Computed values

PBEsol ΔSCF on r2SCAN+rVV10 geometries run on α-cristobalite SiO2(101) with 4.9 Q³ silanols/nm², O atom (in Cl2H2O2W; bonded to H and W; accepting an H bond from O; one of 2 alike) of the adsorbed product of the step O-WCl3(OH)* + H2O → O-WCl2(OH)2* + HCl (earlier: WCl5 binds at O-H and loses Cl as HCl, then H2O replaces the grafted group's Cl with OH, releasing HCl), surface concentration Γ = 0.61 nm⁻² (remark: its lab check passed, but had no case like this; the product may have lower forms) finished: core-level O 1s binding energy (from the vacuum level of the adsorbate-free surface, calibrated to one measured line) = 537.87 eV, core-level O 1s binding-energy shift (relative to the substrate's own line) = -0.07 eV
HSE06 ΔSCF on r2SCAN+rVV10 geometries run on hydroxylated wz-ZnO(0001) (5.6 μ-OH nm⁻²), surface O atom (bonded to H and Zn, and to Hf of the adsorbate; donating an H bond to O; 0.6 Å above the adsorbate-free surface's top heavy atom) beside the adsorbed product of the step O-H* + Hf(NMe2)4 → O-Hf(NMe2)3* + HNMe2, surface concentration Γ = 0.92 nm⁻² (remark: its lab check passed, but had no case like this; the slab has an unscreened polarization field; the slab's own field lowers the top's lines by roughly 0.2 eV against the substrate's; the product may have lower forms) finished: core-level O 1s binding energy (from the vacuum level of the adsorbate-free surface, calibrated to one measured line) = 534.27 eV, core-level O 1s binding-energy shift (relative to the substrate's own line) = 1.16 eV
PBEsol ΔSCF on r2SCAN+rVV10 geometries run on bare, unpassivated amorphous Al2O3, surface O atom (bonded to 2 Al, and to C of the adsorbate; 0.1 Å above the adsorbate-free surface's top heavy atom) beside intact adsorbed acetylacetone (enol), surface concentration Γ = 0.90 nm⁻² (remark: one small patch, and a learned potential made the glass; at best metastable, as a reacted form is lower) finished: core-level O 1s binding energy (from the vacuum level of the adsorbate-free surface, calibrated to one measured line) = 538.18 eV, core-level O 1s binding-energy shift (relative to the substrate's own line) = 1.29 eV
PBEsol ΔSCF on r2SCAN+rVV10 geometries run on bare GaAs(110), O atom (bonded to H and O) of intact adsorbed H2O2, coverage 0.74 per nm² (remark: its lab check passed, but had no case like this; at best metastable, as a reacted form is lower; less sure, as electrons probably drifted into a level that the hole pulls down) finished: core-level O 1s binding energy (from the vacuum level of the adsorbate-free surface, calibrated to one measured line) = 537.53 eV